{"formula": "AuCu3-type In3Y(111) slab", "case": "film 8.1 angstroms in thickness", "xc": "PBE", "average nearest-neighbor distance [Å]": 3.217, "film thickness (nucleus to nucleus) [Å]": 5.671, "minimum interatomic distance [Å]": 3.195}
{"formula": "TiSiO4", "sg": "P2/c", "case": "(001) surface, 8.9 Å film", "xc": "PBEsol", "average nearest-neighbor distance [Å]": 1.798, "film thickness (nucleus to nucleus) [Å]": 7.498, "minimum interatomic distance [Å]": 1.735}
{"formula": "Sn4As3", "sg": "R-3m", "case": "(10-11) surface, 3.5 Å film", "xc": "PBEsol", "average nearest-neighbor distance [Å]": 2.672, "film thickness (nucleus to nucleus) [Å]": 2.660, "minimum interatomic distance [Å]": 2.641}
{"formula": "Pt3Sc2Si2", "case": "(010)-oriented slab, roughly 13 Å in thickness, outermost Sc sites occupied by Y", "xc": "PBEsol", "average nearest-neighbor distance [Å]": 2.524, "thickness between the outermost atoms [Å]": 11.67, "nearest-neighbor distance between a substituted site and the rest of the film [Å]": 2.863}
{"formula": "β-gallium sesquioxide(001) slab", "case": "film 17.1 angstroms in thickness", "xc": "PBE", "average nearest-neighbor distance [Å]": 1.875, "film thickness (nucleus to nucleus) [Å]": 16.22, "minimum interatomic distance [Å]": 1.813}
{"formula": "dhcp aluminium(0001) slab", "case": "film 11.7 angstroms in thickness", "xc": "PBEsol", "average nearest-neighbor distance [Å]": 2.834, "film thickness (nucleus to nucleus) [Å]": 9.459, "minimum interatomic distance [Å]": 2.834}
{"formula": "BiNaO2(001) slab", "sg": "#11", "case": "film 6.5 angstroms in thickness", "xc": "PBE", "remark": "doubtful: the cells may differ in a second way, such as a distortion that only some of them made, so their differences needn't come from the stated change", "average nearest-neighbor distance [Å]": 2.221, "film thickness (nucleus to nucleus) [Å]": 2.631, "minimum interatomic distance [Å]": 2.122}
{"formula": "CuInPI", "sg": "R3m", "case": "(11-20) surface, 6.2 Å film", "xc": "LDA", "average nearest-neighbor distance [Å]": 2.352, "film thickness (nucleus to nucleus) [Å]": 4.709, "minimum interatomic distance [Å]": 2.183}
{"formula": "zinc blende tantalum(IV) carbide(110) slab", "case": "film 8.5 angstroms in thickness", "xc": "PBEsol", "average nearest-neighbor distance [Å]": 2.033, "film thickness (nucleus to nucleus) [Å]": 6.909, "minimum interatomic distance [Å]": 2.007}
{"formula": "ordered CuGa0.5In0.5O2(11-20) slab", "sg": "#164", "case": "film 7.8 angstroms in thickness", "xc": "PBEsol", "average nearest-neighbor distance [Å]": 1.883, "film thickness (nucleus to nucleus) [Å]": 6.614, "minimum interatomic distance [Å]": 1.815}
{"formula": "Sn2Ge2S4TeSe3", "case": "sheet", "xc": "PBEsol", "average nearest-neighbor distance [Å]": 2.528, "thickness between the outermost atoms [Å]": 3.308, "a-axis lattice constant [Å]": 7.193, "unit-cell edge length b [Å]": 12.66, "average bond length from Se to its 3 closest atoms [Å]": 2.611, "average bond length from Te to its 3 closest atoms [Å]": 2.826}
{"formula": "ordered W0.8Mo0.2(0001) slab", "sg": "#166", "case": "film 4.6 angstroms in thickness", "xc": "PBEsol", "average nearest-neighbor distance [Å]": 2.479, "film thickness (nucleus to nucleus) [Å]": 3.156, "minimum interatomic distance [Å]": 2.422}
{"formula": "LuNbO4 (lutetium orthoniobate)", "sg": "#13", "case": "(001)-oriented surface, film 7.8 angstroms in thickness", "xc": "PBE", "average nearest-neighbor distance [Å]": 1.935, "film thickness (nucleus to nucleus) [Å]": 7.190, "minimum interatomic distance [Å]": 1.842}
{"formula": "CdPbTe2(11-20) slab", "sg": "#166", "case": "film 9.0 angstroms in thickness", "xc": "PBE", "average nearest-neighbor distance [Å]": 2.885, "film thickness (nucleus to nucleus) [Å]": 7.702, "minimum interatomic distance [Å]": 2.804}
{"formula": "InGaAl2P4", "sg": "P3m1", "case": "(11-20) surface, 9.8 Å film", "xc": "PBEsol", "average nearest-neighbor distance [Å]": 2.360, "film thickness (nucleus to nucleus) [Å]": 8.679, "minimum interatomic distance [Å]": 2.284}
{"formula": "Mg2O3Zn(10-10) slab", "sg": "#164", "case": "film 5.2 angstroms in thickness", "xc": "PBEsol", "average nearest-neighbor distance [Å]": 1.969, "film thickness (nucleus to nucleus) [Å]": 4.423, "minimum interatomic distance [Å]": 1.894}
{"formula": "TaNbC2", "sg": "P-6m2", "case": "(11-20) surface, 5.5 Å film", "xc": "PBEsol", "average nearest-neighbor distance [Å]": 2.072, "film thickness (nucleus to nucleus) [Å]": 4.107, "minimum interatomic distance [Å]": 2.028}
{"formula": "Al6CuNi2Pt(11-20) slab", "sg": "#156", "case": "film 6.1 angstroms in thickness", "xc": "r²SCAN", "average nearest-neighbor distance [Å]": 2.422, "film thickness (nucleus to nucleus) [Å]": 4.404, "minimum interatomic distance [Å]": 2.349}
{"formula": "ordered Hf0.5Ti0.5Si(010) slab", "sg": "#11", "case": "film 5.6 angstroms in thickness", "xc": "PBE", "average nearest-neighbor distance [Å]": 2.502, "film thickness (nucleus to nucleus) [Å]": 3.974, "minimum interatomic distance [Å]": 2.397}
{"formula": "ordered Ga0.2Al0.8P0.8As0.2(11-20) slab", "sg": "#160", "case": "film 7.8 angstroms in thickness", "xc": "r²SCAN", "average nearest-neighbor distance [Å]": 2.341, "film thickness (nucleus to nucleus) [Å]": 6.551, "minimum interatomic distance [Å]": 2.316}
{"formula": "B2 TiZn(110) slab", "case": "film 13.2 angstroms in thickness", "xc": "PBEsol", "average nearest-neighbor distance [Å]": 2.682, "film thickness (nucleus to nucleus) [Å]": 11.42, "minimum interatomic distance [Å]": 2.657}
{"formula": "ordered Zr0.5Ti0.5N(11-20) slab", "sg": "#187", "case": "film 9.1 angstroms in thickness", "xc": "r²SCAN", "average nearest-neighbor distance [Å]": 2.088, "film thickness (nucleus to nucleus) [Å]": 7.762, "minimum interatomic distance [Å]": 1.965}
{"formula": "In2SeS", "sg": "P3m1", "case": "sheet, 1 layer", "xc": "PBE+D3(BJ)", "average nearest-neighbor distance [Å]": 2.594, "thickness between the outermost atoms [Å]": 5.284, "a-axis lattice constant [Å]": 3.936}
{"formula": "Hf4S12SnTi", "sg": "#2", "case": "nanosheet, 1L nanosheet", "xc": "r²SCAN+D3(BJ)", "average nearest-neighbor distance [Å]": 2.504, "thickness between the outermost atoms [Å]": 2.919, "a-axis lattice constant [Å]": 7.228, "unit-cell edge length b [Å]": 9.515}